We ran r²SCAN on the (110) surface of Sc8FeCu2 in C2/m (13.4 Å film) and found that its DOS within ~0.2 eV of EF is 0.880 states/eV per atom.

When a tetragonal ordered Hf1.5Zr0.5Pd(110) slab in P4mm, No. 99 (6.9-Å-thick slab) is calculated with r²SCAN, the DOS within ~0.2 eV of EF is 1.033 states/eV per atom.